DFT results

underdense amorphous InGaZnO4 of density 4.75 g/cm³, O atom (bonded to 1 In, 1 Ga and 2 Zn at 1.86 to 2.31 Å), quenched structure 5, no defects
functional: HSE06 on r2SCAN geometries
remark: such values missed their lab check; a learned potential made the glass
¹⁷O quadrupole coupling C_Q (eQV_zz/h): 3.58 MHz